{"compound": "indium gallium nitride InGaN2", "space_group": "#160", "method": "PET-OMat-S (machine-learned potential)", "formation energy per atom [eV per atom]": -0.2}
{"compound": "Cd2Sn2AsP3", "space_group": "#5", "method": "DFT-PBEsol", "formation energy per atom [eV per atom]": -0.1}